GGA-PBE gives Fe2Ni (space group I4/mmm, no. 139) an average DOS within approximately ±0.2 eV of the Fermi level of 0.751 states/eV per atom, an average v_F of 3.795 10⁵ m/s, a spin polarisation of the electronic states near the Fermi level of -33.92 % and a largest atomic spin magnetic moment of 2.481 μB.
GGA-PBE gives delta′-dititanium nitride (under biaxial strain of +2% in the (100) plane, other dimensions fixed) an average DOS within approximately ±0.2 eV of the Fermi level of 0.411 states/eV per atom.
rev-vdW-DF2 gives Al3B5N8 (space group Pmm2, no. 25) a longest B–X distance (X = first-shell neighbor) of 1.611 Å.
PBE+D3(BJ) predicts that WSe3 (tungsten triselenide) (space group P4/ncc, no. 130) has an a-axis length of 6.203 Å, a unit-cell edge length c of 11.60 Å, a density of 6.263 g cm⁻³, an average nearest-neighbor distance of 2.355 Å and a minimum nearest-neighbour distance for W of 2.251 Å.
GGA-PBE gives CaCr2CGe (space group Cmcm, no. 63) a largest atomic spin magnetic moment of 0.000 μB.
GGA-PBEsol gives ordered In0.5Ga0.5P0.5Sb0.5 (space group P3m1, no. 156) (+1.2% isotropic strain within the (0001) plane) a lowest q = 0 optical phonon frequency ν_opt (minus sign if imaginary) of 43.28 cm⁻¹.
PET-OMAD-S (machine-learned potential) predicts that Ga6P5As (space group C222) has a Hill shear modulus of 43.51 GPa and a VRH-averaged elastic modulus E of 109.4 GPa.
GGA-PBEsol predicts that NaFeSn2O6 (space group C2/c) (remark: not the ground state) has a heat of formation of -1.5 eV/atom.
MACE-MPA-0 (machine-learned potential) predicts that BaMgZrTiO6 (space group F-43m, no. 216) has a volume per atom of 13 Å³ per atom.
r²SCAN+D4 gives a 2D form of ordered AlSe0.5S0.5 (biaxial in-plane strain ε = +6%) an ionisation energy of 6.0 eV.
r²SCAN+D3(BJ) gives γ-Si3N4 (space group Fd-3m) (-0.75% biaxial strain in the (001) plane) an electron effective mass of 0.38 m_e. In experiments on Si3N4 (amorphous), the electron mass is 0.5 m_e (film, approximate value).
vdW-DF-cx gives CrTaTe4 (space group P2/m, no. 10) (antiferromagnetic order between adjacent (100) planes) an average DOS within approximately ±0.4 eV of the Fermi level of 0.407 states/eV per atom and a largest atomic spin magnetic moment of 2.732 μB.
GFN1-xTB (tight binding) gives NbW3S7Se (space group P3m1) (+1% uniaxial strain along [1-100]) a calculated E_gap of 0.0 eV.
GGA-PBEsol predicts that ordered Sc0.8In0.2N (space group Immm, no. 71) has a lowest q = 0 optical phonon frequency ν_opt (minus sign if imaginary) of 117.7 cm⁻¹.
WC gives CoPtCu4 (space group R-3m, no. 166) a calculated E_gap of 0.0 eV.
DFT-LDA predicts that a 2D form of GeTe (germanium(II) telluride) has an E_vac − E_CBM of 3.7 eV.